Calculated properties

- tetragonal GdPtPO [P4/nmm, tetragonal]: mBEEF DOS within ~0.2 eV of EF 0.357 states/eV per atom, spin polarization near the Fermi level -9.55 %, max. atomic spin moment ms 6.816 Bohr magnetons
- Ta3VCo2 [Fmm2], +0.5% uniaxial strain along [001]: PBEsol DOS within ~0.2 eV of EF 0.910 states/eV per atom, strain energy 0.230 meV atom⁻¹, uniaxial normal stress (compression negative) 0.978 GPa